{"formula": "CuAl2-type In2Cu", "sg": "I4/mcm", "xc": "HSE06 hybrid DFT", "min. optical phonon freq. at Γ (imag. as negative) [cm⁻¹]": 68.48}